Simulation summary

[PBE+D3(BJ)] Hf3S4Se2 (space group Cm), sheet, 2 layers: calculated band gap E_g = 0.75 eV
[r²SCAN] AgF2H (space group R-3m, No. 166), neutral native F interstitial, 52-atom simulation cell, with respect to the elemental phases (remark: doubtful: it includes the strain energy of another functional's geometry): formation energy = -1.22 eV
[DFT-LDA] Te2Zr (space group P-3m1, No. 164), freestanding sheet, 3-layer stack: vacuum work function = 5.15 eV
[GGA-PBE] Ga3SSb3Se6Te2, freestanding sheet (remark: doubtful: the gap is so narrow that the bands may be inverted): electron effective mass = 0.30 m_0
[MACE-MPA-0 (machine-learned potential)] chalcopyrite MgN2Si, neutral native N interstitial, 32-atom simulation cell, with respect to the elemental phases: formation energy = 3.64 eV
[r²SCAN] ordered W0.75Mo0.25Si2 (space group C2/m, No. 12), neutral vacancy on the W sublattice (site 1 of 2), 36-atom simulation cell, with respect to the elemental phases: formation energy = 3.28 eV
[GGA-PBE] ordered CsZnCl1.5Br1.5 (space group P-6m2, No. 187): cell volume per atom = 31.8 Å3/atom
[HSE] Ga2AlSb3 (space group Imm2), (100) surface, 6.5 Å film: CBM depth below vacuum = 4.70 eV
[GGA-PBE] AgAlTe2 (space group Pm), Pt substituting for Ag (site 2 of 4), 1 in 8 (remark: doubtful: it includes the strain energy of another functional's geometry): substitution energy E_sub = -1.12 eV
[GGA-PBEsol] Co2FeNi3 (space group C2/m, No. 12), (100) surface, 6.0-Å-thick slab: mean NN distance = 2.422 angstrom, distance between the top and bottom atomic planes of the slab = 4.071 angstrom, shortest interatomic contact = 2.409 angstrom
[SevenNet-l3i5+D3(BJ) (machine-learned potential)] O4PbSn3 (space group I4mm, No. 107): cell volume per atom = 18.2 Å3/atom
[PBEsol+D3(BJ)] As2Ga3N (space group P3m1, No. 156), (11-20) surface, 5.6-Å-thick slab (remark: doubtful: it includes the strain energy of another functional's geometry): surface energy = 0.80 J/m2
[GFN1-xTB (tight binding)] C12Si9Ta2Zr (space group P31m, No. 157): calculated band gap E_g = 0.00 eV
[GGA-PBE] N7Ti4Zr3 (space group Immm, No. 71): lattice parameter a = 3.114 angstrom, unit-cell parameter b = 4.430 angstrom, c = 21.85 angstrom
[GGA-PBE] O8Ti3V (space group C2/m, No. 12), neutral vacancy on the O sublattice (site 1 of 3), supercell size: 36 atoms (remark: doubtful): density of states N(E) averaged over approximately E_F ± 0.4 eV = 0.350 states/eV per atom, spin polarization near the Fermi level = 82.39 %
[vdW-DF-cx] ordered W0.5Mo0.5Se2 (space group P-3m1, No. 164), Nb at the W position, with 16.7% niobium (remark: doubtful): total spin magnetic moment of the cell = 0.106 μB, maximum local spin moment = 0.022 μB
[optB88-vdW] BiSbTe3 (space group R-3m, No. 166), freestanding sheet, 2-layer stack: CBM depth below vacuum = 4.54 eV
[GGA-PBE] AlAsB2Sb2 (space group P3m1, No. 156), (11-20) surface, 7.6-Å-thick slab: CBM depth below vacuum = 4.43 eV
[DFT-LDA] beta-N4Si3 (space group P6_3/m, No. 176), (0001) surface, 4.4-Å-thick slab: valence band maximum below the vacuum level = 6.25 eV
[GGA-PBEsol] WZ AlAs: lattice parameter a = 4.008 angstrom, c = 6.587 angstrom, calculated density = 3.692 g/cm3, mean NN distance = 2.457 angstrom, shortest interatomic contact = 2.457 angstrom [experiment: AlAs (zincblende, F-43m): density = 3.76 g/cm³ (calculated from lattice parameter)]
[DFT-LDA] Sn (space group Fm-3m, No. 225), (110) surface, 6.8-Å-thick slab: surface energy = 0.41 J/m2 [experiment: Sn (I41/amd): mean surface energy = 0.68 J/m² (polycrystal)]
[GFN1-xTB (tight binding)] NbS2Se2W (space group P3m1, No. 156), P at the Se position (next to 3 Nb), 1/8 substitution: density of states N(E) averaged over approximately E_F ± 0.4 eV = 0.599 states/eV per atom
[MEAM (force field)] Co4Fe2Ni (space group C2/m, No. 12) (remark: without LO-TO splitting): maximum zone-center phonon frequency (no LO-TO splitting) = 371 cm-1
[GGA-PBE] Te2W, neutral W antisite on the Te site in a sheet, supercell size: 36 atoms: z_max − z_min of the atomic positions = 3.869 angstrom, mean radial displacement of the defect's first coordination shell (positive outward) = 0.223 angstrom, maximum host-atom displacement = 0.247 angstrom
[MACE-MPA-0 (machine-learned potential)] N2SiW (space group P3m1, No. 156): cell volume per atom = 10.4 Å3/atom
[MACE-MPA-0 (machine-learned potential)] LiInO2 (space group R-3m), (11-20) surface, 7.9 Å film: surface energy = 1.35 J/m2
[HSEsol] ordered Mg0.5Zn0.5O (space group P3m1, No. 156), N at the O position (site 2 of 6), with 4.17% nitrogen: calculated width of the largest electronic gap close to E_F = 1.761 eV, calculated electronic gap between occupied and empty levels = 0.000 eV, total spin magnetic moment of the cell = 1 μB, maximum local spin moment = 0.462 μB [experiment: Mg0.5Zn0.5O (alloy): band gap = 4.5 eV (film)]
[GGA-PBEsol] ScInGa2O6 (space group P-3m1): E_f = -2.30 eV/atom
[r2SCAN+rVV10] alpha-CoNaO2, (11-20) surface, 10.1-Å-thick slab: surface energy = 2.28 J/m2
[GGA-PBE] Cu2Ge2Y (space group I4/mmm, No. 139): density of states N(E) averaged over approximately E_F ± 0.2 eV = 0.226 states/eV per atom
[GGA-PBE] N2SiZn (space group P3m1, No. 156), (11-20) surface, 7.6-Å-thick slab: CBM depth below vacuum = 4.06 eV
[GGA-PBEsol] ordered In0.5Al0.5N (space group P3m1, No. 156), Si at the N position (next to 3 Al and 1 In), doped with 12.5% silicon, biaxially strained by +1.6% in the ordered crystal's own (0001) plane: lattice parameter a = 3.360 angstrom, c = 5.682 angstrom, average bond length at the dopant site (4 nearest neighbors) = 2.348 angstrom, volume change per atom = 5.268 %